DFT results

Crystal & Space group & Functional & Result \\
\hline
MgCoRh2 & Fm-3m & DFT-r2SCAN & net magnetization 0.95 μ_B/atom \\
La3Sn & P63/mmc & r2SCAN+rVV10 & E_f -0.56 eV/atom \\